DFT results

r2SCAN meta-GGA predicts that Ni3Co4 (space group Immm) has a magnetization M of 1.4 μB per atom.
r2SCAN meta-GGA gives Ca3Pt3Ga (space group Cmcm) a bulk modulus B0 of 78 GPa.
r2SCAN+U gives PuGaK2Br6 (space group P21/c) a Pu atomic magnetic moment μ(Pu) of 4.81 μB.
r2SCAN+rVV10 gives TlAsO3 (space group P-31c) a CBM effective mass of 0.64 m₀.